Calculations on tetragonal TiAl (101) on a cubic SiC2N4 (111) substrate with r²SCAN+rVV10 with HSE06 band edges (remark: this method failed a lab check: a barrier's change between two metals on one substrate) yield an n-SBH of 2.45 eV and a p-SBH of 3.11 eV.
Calculations on the CaZrO3/LaxY1−xInO3 (x = 0.5) heterojunction (substrate: La0.5Y0.5InO3(001)) with a dielectric-dependent hybrid + spin-orbit coupling yield a VBO (first layer relative to the second layer) of -0.590 eV, a calculated band gap of the first layer of 6.052 eV and a calculated band gap of the second layer of 4.759 eV.
Calculations on tetragonal CuGaSe2 (110)/tetragonal Si3Ge (112) [diamond structure (110)] with r²SCAN+rVV10 with HSE06 band edges (remark: not checked against measurements) yield a VBO (film relative to the substrate) of -0.57 eV and a CBO (film relative to the substrate) of -0.03 eV.
Calculations on Mo (110) bonded to fluorite-structured CaF2 (110) with r²SCAN+rVV10 with HSE06 band edges yield an n-SBH of 3.45 eV.